{"formula": "BeAg2SnSe4", "sg": "I-4", "case": "(100) surface, 8.8 Å film", "xc": "HSE", "remark": "doubtful: it includes the strain energy of another functional's geometry", "surface energy [J/m2]": 0.61}
{"formula": "rhombohedral YInSe2", "sg": "R3m, rhombohedral", "case": "(11-20) face, 6.1 Å thick film", "xc": "r²SCAN+SOC", "remark": "doubtful: it includes the strain energy of another functional's geometry", "surface energy [J/m2]": 0.58}
{"formula": "orthorhombic Ta2CN", "sg": "Cmc21, orthorhombic", "case": "(110) face, 4.1 Å thick film", "xc": "r²SCAN", "surface energy [J/m2]": 2.81}
{"formula": "monoclinic Sc2Cr2CSi2", "sg": "C2/m, monoclinic", "case": "(010) face, 8.6 Å thick film", "xc": "LDA", "remark": "doubtful: it includes the strain energy of another functional's geometry", "surface energy [J/m2]": 2.74}
{"formula": "trigonal La3BiSe2", "sg": "P-3m1, trigonal", "case": "(10-10) face, 3.8 Å thick film", "xc": "r²SCAN+D3(BJ)-ATM", "surface energy [J/m2]": 1.05}
{"formula": "CdZn3Se3Te", "sg": "P3m1", "case": "(11-20) surface, 10.3 Å film", "xc": "PET-OMat-S (machine-learned potential)", "surface energy [J/m2]": 0.11}
{"formula": "Nb2Co2In", "sg": "P4/mbm", "case": "(100) surface, 14.0 Å film", "xc": "vdW-DF", "remark": "doubtful: it includes the strain energy of another functional's geometry", "surface energy [J/m2]": 2.02}
{"formula": "hexagonal Pt3In", "sg": "P63/mmc, hexagonal", "case": "(0001) face, 6.9 Å thick film", "xc": "WC", "remark": "doubtful: it includes the strain energy of another functional's geometry", "surface energy [J/m2]": 1.61}
{"formula": "orthorhombic SrPtGa3", "sg": "Cmcm, orthorhombic", "case": "(100) face, 12.6 Å thick film", "xc": "HSEsol", "remark": "doubtful: it includes the strain energy of another functional's geometry", "surface energy [J/m2]": 1.29}
{"formula": "rhombohedral Eu2PBr", "sg": "R-3m, rhombohedral", "case": "(10-10) face, 6.1 Å thick film", "xc": "GGA-PBEsol", "surface energy [J/m2]": 0.85}
{"formula": "orthorhombic YPt2Si", "sg": "Pnma, orthorhombic", "case": "(100) face, 3.6 Å thick film", "xc": "LDA", "remark": "doubtful: it includes the strain energy of another functional's geometry", "surface energy [J/m2]": 1.90}
{"formula": "cubic HfIrCoIn", "sg": "F-43m, cubic", "case": "(110) face, 6.7 Å thick film", "xc": "r²SCAN", "remark": "doubtful: it includes the strain energy of another functional's geometry", "surface energy [J/m2]": 1.92}
{"formula": "triclinic Zn3Sb2", "sg": "P-1, triclinic", "case": "(100) face, 4.2 Å thick film", "xc": "HSE", "remark": "doubtful: it includes the strain energy of another functional's geometry", "surface energy [J/m2]": 0.30}
{"formula": "BaAg5Zn2", "sg": "Immm", "case": "(010) surface, 3.8 Å film", "xc": "WC", "remark": "doubtful: it includes the strain energy of another functional's geometry", "surface energy [J/m2]": 1.10}
{"formula": "monoclinic In3AlN2As2", "sg": "Cm, monoclinic", "case": "(010) face, 9.1 Å thick film", "xc": "PET-MAD-S 1.6 (machine-learned potential)", "surface energy [J/m2]": 0.36}
{"formula": "Ti4Ir2Co", "sg": "R-3m", "case": "(10-11) surface, 10.9 Å film", "xc": "LDA", "remark": "doubtful: it includes the strain energy of another functional's geometry", "surface energy [J/m2]": 2.48}
{"formula": "tetragonal Ta2RuNiSn2", "sg": "I-42d, tetragonal", "case": "(110) face, 6.4 Å thick film", "xc": "MACE-MPA-0 (machine-learned potential)", "surface energy [J/m2]": 1.62}
{"formula": "tetragonal Y5Bi4Te", "sg": "I4/m, tetragonal", "case": "(110) face, 13.9 Å thick film", "xc": "r²SCAN", "surface energy [J/m2]": 0.85}
{"formula": "monoclinic Ag2HgGeS3Se", "sg": "Cm, monoclinic", "case": "(010) face, 4.0 Å thick film", "xc": "r²SCAN", "surface energy [J/m2]": 0.40}
{"formula": "tetragonal TaNb2", "sg": "I4/mmm, tetragonal", "case": "(001) face, 9.8 Å thick film", "xc": "GGA-PBEsol", "surface energy [J/m2]": 2.59}
{"formula": "Al2SSe2", "sg": "Imm2", "case": "(100) surface, 11.4 Å film", "xc": "SCAN", "remark": "doubtful: it includes the strain energy of another functional's geometry", "surface energy [J/m2]": 0.51}
{"formula": "tetragonal CsKS", "sg": "P4/nmm, tetragonal", "case": "(100) face, 15.1 Å thick film", "xc": "LDA", "remark": "doubtful: it includes the strain energy of another functional's geometry", "surface energy [J/m2]": 0.27}
{"formula": "monoclinic Ga3AlBAs5", "sg": "Cm, monoclinic", "case": "(010) face, 3.9 Å thick film", "xc": "PBEsol+D3(BJ)", "remark": "doubtful: it includes the strain energy of another functional's geometry", "surface energy [J/m2]": 0.86}
{"formula": "rhombohedral IrPtTe6", "sg": "R-3, rhombohedral", "case": "(11-20) face, 13.1 Å thick film", "xc": "r²SCAN", "surface energy [J/m2]": 0.49}